[PET-OMATPES (a learned potential that was trained on r2SCAN), at its own relaxed structure and not DFT's] ceria (CeO2) (space group Fm-3m): E_f = -3.72 eV atom⁻¹ [expt.: formation enthalpy -1088.7 kJ/mol, or -3.7612 eV/atom (298 K)]
[r2SCAN+D3] InSb2Se4Br (space group #12): E_f = -0.51 eV atom⁻¹